Computed values

Ta5Co11 (P4mm) / EAM (force field) / atomic volume 12.7 Å³/atom
α-tungsten(VI) oxide (No. 130) / PBEsol (remark: doubtful: it includes the strain energy of another functional's geometry) / total-energy difference E − E_P4/nmm -1.06 meV atom⁻¹